First-principles data

H diffusion in the Mo bulk / r2SCAN+rVV10 (remark: the same calculation in r2SCAN missed its lab check) / total activation energy for diffusion: 0.17 eV
Hf diffusing along the (10-11)[1-210] STGB of hcp Ru / r2SCAN (remark: this method missed its lab check) / Q along [1-210] (formation + migration): 3.75 eV / Q along [10-1-2] (formation + migration): 4.57 eV / minimum activation energy over directions, referenced to bulk diffusion: -1.11 eV / activation energy in the easiest direction minus the bulk value, plus the segregation energy: -1.63 eV
C diffusion along the Σ11 (332)[1-10] symmetric tilt grain boundary in fcc Cu / r2SCAN (remark: this method missed its lab check) / Q along [1-10] (formation + migration): 0.74 eV / Q along [11-3] (formation + migration): 1.72 eV / minimum activation energy over directions, referenced to bulk diffusion: -0.42 eV / activation energy in the easiest direction minus the bulk value, plus the segregation energy: -1.34 eV